diamond cubic Si in Fd-3m, interstitial Ta, charge +1, spin 1, about C3v symmetry by PBEsol on HSE06 geometries (remark: the ground state is unsure; sensitive to the k-mesh) → total net spin on silicon atoms 1.64 electrons, total net spin on tantalum atoms 0.36 electrons